Computed values

With r2SCAN meta-GGA, we obtain for Ag2Na [P6/mmm, hexagonal] a N(E) within ~0.4 eV of E_F of 0.261 states/eV per atom. With SCAN, we obtain for BC3Ir6LuY [P-6m2, hexagonal] a N(E) within ~0.4 eV of E_F of 0.322 states/eV per atom. Calculations on Tl substituting for Rb in CsRbSb2O6 [Fm-3m] (1 in 4) with DFT (PBEsol) (remark: doubtful) yield a N(E) within ~0.4 eV of E_F of 0.122 states/eV per atom. With r2SCAN meta-GGA, we obtain for Pt substituting for Rh in ThCr2Si2-type BaRh2As2 [I4/mmm] (10% Pt) a N(E) within ~0.4 eV of E_F of 0.670 states/eV per atom. With DFT (PBEsol), we obtain for a Sb-on-Mo substitution (Sb(Mo)) in MoN2W [P3m1, trigonal] (25% Sb substitution) (remark: doubtful: the average over energy may be far from the value at the Fermi level itself, and can even change the other way) a N(E) within ~0.4 eV of E_F of 0.559 states/eV per atom. Calculations on MoNbS2Se2 [P-6m2, hexagonal] with r2SCAN+D3(BJ)-ATM yield a N(E) within ~0.4 eV of E_F of 0.359 states/eV per atom. With rev-vdW-DF2, we obtain for an Ag-on-Fe substitution (Ag(Fe)) in CdI2-type Br2Fe (11.1% Ag substitution) (remark: doubtful) a N(E) within ~0.4 eV of E_F of 0.833 states/eV per atom and a spin polarization ratio near the Fermi energy of -94.01 %. Calculations on CoIr2Ni5Si8 [Pm] with LAK yield a N(E) within ~0.4 eV of E_F of 0.268 states/eV per atom. Calculations on Mo2NbS8W [P1, triclinic] with r2SCAN+D3(BJ) yield a N(E) within ~0.4 eV of E_F of 0.225 states/eV per atom. Calculations on GeNi4Si3 [R3, rhombohedral] with rSCAN yield a N(E) within ~0.4 eV of E_F of 0.352 states/eV per atom. With DFT (PBEsol), we obtain for a (11-20)-oriented NiAs-type CrSb surface [P63/mmc, hexagonal] (8.0 Å thick) a N(E) within ~0.4 eV of E_F of 0.634 states/eV per atom, a spin polarization ratio near the Fermi energy of 41.71 % and a maximum atom-resolved spin moment of 3.291 μB. With DFT (PBE), we obtain for SrHfPt2Bi2 [R3m] a N(E) within ~0.4 eV of E_F of 0.223 states/eV per atom. Calculations on Co4Ge4HfZr [Cmmm, orthorhombic] with LAK yield a N(E) within ~0.4 eV of E_F of 0.506 states/eV per atom. Calculations on a Bi-on-Si substitution (Bi(Si)) in B20 NiSi [P213, cubic] (6.25% Bi substitution) with LAK yield a N(E) within ~0.4 eV of E_F of 0.323 states/eV per atom. With DFT (PBEsol), we obtain for a Sb-on-Si substitution (Sb(Si)) in NiSi2 [R-3m, rhombohedral] (25% Sb-doped, under -2% (111) epitaxial strain) a N(E) within ~0.4 eV of E_F of 0.378 states/eV per atom. Calculations on a Cr-on-Mn substitution (Cr(Mn)) (site 2 of 2) in C14 Mn2Ti (12.5% Cr substitution) with TPSS yield a N(E) within ~0.4 eV of E_F of 1.231 states/eV per atom. Calculations on a neutral La interstitial in NaLaNi4Si2 [P-6m2] (32-atom cell) with r2SCAN meta-GGA yield a N(E) within ~0.4 eV of E_F of 0.591 states/eV per atom. Calculations on a Pd-on-Ni substitution (Pd(Ni)) (next to 8 Ni and 4 Pt) in FeNi5Pt2 [P4/mmm, tetragonal] (20% Pd substitution) with WC yield a N(E) within ~0.4 eV of E_F of 1.217 states/eV per atom, a spin polarization ratio near the Fermi energy of -32.62 %, a total magnetic moment per cell of 6.208 μB and a maximum atom-resolved spin moment of 2.925 μB. With DFT (PBEsol), we obtain for orthorhombic PtSi [Pnma] a N(E) within ~0.4 eV of E_F of 0.238 states/eV per atom. Calculations on CN2Ta2W [Pm, monoclinic] with DFT-LDA yield a N(E) within ~0.4 eV of E_F of 0.165 states/eV per atom. With DFT (PBEsol), we obtain for the neutral S self-interstitial (S(i)) in Rb4S4V [P-43m, cubic] (36-atom simulation cell) a N(E) within ~0.4 eV of E_F of 0.286 states/eV per atom, a spin polarization ratio near the Fermi energy of 61.79 %, a total magnetic moment per cell of 1.833 μB and a maximum atom-resolved spin moment of 0.854 μB. With r2SCAN meta-GGA, we obtain for Nb substituting for Ta (site 2 of 3) in HfTa2C3 [P2/m] (25% Nb) a N(E) within ~0.4 eV of E_F of 0.272 states/eV per atom. With DFT (PBEsol), we obtain for a Sb-on-Se substitution (Sb(Se)) in pyrite-type RhSe2 (12.5% Sb substitution) a N(E) within ~0.4 eV of E_F of 0.565 states/eV per atom. With DFT-LDA, we obtain for Se substituting for C (site 3 of 3) in Zr4MoC5 [R-3m] (20% Se) a N(E) within ~0.4 eV of E_F of 0.456 states/eV per atom.